DFT results

Q: What does TASK give for Rb2BaThSe4 (P2/m)?
A: The calculated band-gap energy is 3.4 eV.

Q: What does HSEsol give for ZrNiCdAl (P-6m2, hexagonal)?
A: The calculated band-gap energy is 0.0 eV.

Q: What does HSE06 give for ZrZnSi (P-6m2, hexagonal)?
A: The calculated band-gap energy is 0.0 eV.

Q: What does HSE06 give for CsK2RbAu2P2 (Pm, monoclinic) (biaxially strained by -1% in the (001) plane)?
A: The calculated band-gap energy is 1.5 eV.